[r2SCAN] orthorhombic WO3 (No. 63): total magnetic moment per atom = 0.00 μB/atom
[r2SCAN] tetragonal Cs3NbF8 (No. 121): total magnetic moment per atom = 0.00 μB/atom
[r2SCAN+D4] rhombohedral CdAlCl4 (No. 148): total magnetic moment per atom = 0.00 μB/atom
[r2SCAN+rVV10] monoclinic Li2TiO3: total magnetic moment per atom = 0.00 μB/atom
[r2SCAN+rVV10] tetragonal BaMnSn (No. 129): total magnetic moment per atom = 0.00 μB/atom
[r2SCAN] rhombohedral NaPd3HgS2 (No. 166): total magnetic moment per atom = 0.00 μB/atom
[r2SCAN+rVV10] In2Te5(I): total magnetic moment per atom = 0.00 μB/atom
[PBE] cubic LiScRuSn (No. 216): total magnetic moment per atom = 0.00 μB/atom
[r2SCAN] monoclinic KFeSe2 (No. 12): total magnetic moment per atom = 0.00 μB/atom
[r2SCAN+rVV10] trigonal Na2Al2O(BO3)2 (No. 163): total magnetic moment per atom = 0.00 μB/atom
[r2SCAN] SmNbO4 (P21/c) (remark: 4f moments left out): total magnetic moment per atom = 0.00 μB/atom
[r2SCAN+D4] tetragonal ThGeTe4 (No. 99): total magnetic moment per atom = 0.00 μB/atom
[r2SCAN+rVV10] trigonal Tb4O3Cl6 (No. 162) (remark: 4f moments left out): total magnetic moment per atom = 0.00 μB/atom
[r2SCAN] Ba2NF (R-3m): total magnetic moment per atom = 0.00 μB/atom
[r2SCAN] LiTaMoO6 (P31c): total magnetic moment per atom = 0.00 μB/atom
[r2SCAN+rVV10] monoclinic HgPO3Cl (No. 4): total magnetic moment per atom = 0.00 μB/atom
[r2SCAN+rVV10] monoclinic KAuCl3 (No. 12): total magnetic moment per atom = 0.00 μB/atom
[r2SCAN+rVV10] cubic Cs2AgCeCl6 (No. 225) (remark: the magnetic order is undecided): total magnetic moment per atom = 0.10 μB/atom
[r2SCAN] monoclinic La3Ge2Br3 (No. 12): total magnetic moment per atom = 0.00 μB/atom
[r2SCAN] trigonal NaMgNbO4 (No. 143): total magnetic moment per atom = 0.00 μB/atom
[r2SCAN] tetragonal ScNbO4 (No. 141): total magnetic moment per atom = 0.00 μB/atom
[r2SCAN+rVV10] monoclinic NaSbTe2 (No. 9): total magnetic moment per atom = 0.00 μB/atom
[PBE] tetragonal CaNi2As2 (No. 139): total magnetic moment per atom = 0.00 μB/atom
[r2SCAN] tetragonal KSi2P3 (No. 115): total magnetic moment per atom = 0.00 μB/atom
[r2SCAN] cubic LiYPt2 (No. 225): total magnetic moment per atom = 0.00 μB/atom
[r2SCAN] orthorhombic Pb3OF4 (No. 44): total magnetic moment per atom = 0.00 μB/atom
[PBEsol] RbPdPb (P21/m): total magnetic moment per atom = 0.00 μB/atom
[PBEsol] monoclinic Zn2H4C(CO3)2 (No. 8): total magnetic moment per atom = 0.00 μB/atom
[r2SCAN] orthorhombic LiYCu2Al2 (No. 65): total magnetic moment per atom = 0.00 μB/atom
[r2SCAN] Pd2Pb3 (P63/mmc): total magnetic moment per atom = 0.00 μB/atom
[r2SCAN] orthorhombic In2TiO5 (No. 62): total magnetic moment per atom = 0.00 μB/atom
[HSE06] tetragonal Y2ZrMoO8 (No. 125): total magnetic moment per atom = 0.00 μB/atom